According to rev-vdW-DF2, the reaction Ir(acac)* → Ir(CH3C(O)CHC(CH2)O)* + H* on Al/Ir-terminated IrAl(110) (acac: acetylacetonate) (remark: this method puts whole depositions too far uphill) has a reaction energy E_rxn, non-interacting separate adsorbates of -0.42 eV.